Simulation summary

When K3F2Cl (P-3m1) is calculated with DFT (PBEsol), the static permittivity is 6.1. When Ni2RuPtSi2 (P4mm) is calculated with hybrid DFT (HSE06) (remark: without LO-TO splitting), the top optical phonon is 437 cm-1. When VSb4 (C2/c) is calculated with DFT-LDA (remark: doubtful), the volume is 25.4 Å³/atom. When Y2O (P63mc) is calculated with r²SCAN+rVV10, the calculated band gap is 0.00 eV. We ran DFT-LDA on PbK2GeBr6 (R3) (pressurized to 3 GPa) (remark: doubtful: it relaxed to a cell whose proportions differ from the given one's by over 8%) and found that its lowest optical phonon at the zone centre (negative if imaginary) is 32.11 cm⁻¹. We ran PBE0 on Hg2BeO3 (Imm2) and found that its calculated band gap is 1.12 eV. We ran DFT (r2SCAN) on WCdCa2O6 (R3) and found that its volume is 13.1 Å³/atom. We ran GW (G0W0@HSE06) on MgNaAs (P4/nmm) and found that its calculated band gap is 2.30 eV. When Ru4AlTa (F-43m) is calculated with hybrid DFT (HSE06), the lowest optical phonon at the zone centre (negative if imaginary) is -112.9 cm⁻¹. When AgNiCo (I4mm) is calculated with DFT (PBEsol) (remark: without LO-TO splitting), the top optical phonon is 265 cm-1. We ran DFT (r2SCAN) on Sn4S2SeTe (P4mm) (with the lattice vectors of Pb4S2SeTe) and found that its mean distance to the nearest neighbour is 2.758 Å and its mean distance from the Sn site to its 6 nearest neighbours is 3.124 Å. We ran DFT-LDA on SnAl2Se (I-42d) and found that its volume is 25.8 Å³/atom. We ran PET-MAD-S 1.6 (machine-learned potential) on stannite ZnCu2GeSe4 (I-42m) (uniaxial ε_[100] = -3.6%, ε⊥ = 0) and found that its energy relative to the unstrained cell is 7.694 meV/atom and its uniaxial stress, positive in tension is -3.174 GPa. We ran PET-OMAD-S (machine-learned potential) on Ca5Cu (P4/mmm) and found that its highest zone-centre vibration of the computed cell is 185.8 cm⁻¹. When OsNbLiSi (F-43m) is calculated with MACE-MPA-0+D3(BJ) (machine-learned potential), the lowest optical phonon at the zone centre (negative if imaginary) is 183.7 cm⁻¹. We ran vdW-DF-cx on Pb2GeSi7 (Imm2) (with the lattice vectors of Sn2GeSi7) and found that its density of states within about 0.2 eV of the Fermi level is 0.078 states/eV per atom. We ran DFT (PBEsol) on GaInN2 (R-3m) (pressurized to 1.5 GPa) and found that its volume is 10.9 Å³/atom. We ran hybrid DFT (HSE06) on AlAuS2 (P3m1) and found that its volume is 18.1 Å³/atom. We ran r²SCAN+D3(BJ) on TaHf2Se4Te2 (P3m1) and found that its lattice constant a is 3.732 Å, its lattice constant c is 19.28 Å, its density is 7.919 g/cm³ and its mean distance to the nearest neighbour is 2.687 Å. We ran r²SCAN+SOC on VGe2W3 (P4/mmm) and found that its energy of formation is 0.28 eV/atom. When BiSrAsO6 (P312) ((0001) biaxial strain, ε = +2.4%) is calculated with hybrid DFT (HSE06), the volume is 14.5 Å³/atom. When BaCa3Zn2 (P4mm) is calculated with DFT (r2SCAN), the volume is 33.0 Å³/atom. We ran DFT (r2SCAN) on GaAlY4N6 (C2/m) and found that its hole mass (harmonic mean over directions) is 0.536 m_e and its highest zone-centre vibration of the computed cell is 619.8 cm⁻¹. We ran r²SCAN+rVV10 on Al3NiCu2Ti2Hf (Amm2) and found that its density of states within about 0.2 eV of the Fermi level is 0.450 states/eV per atom.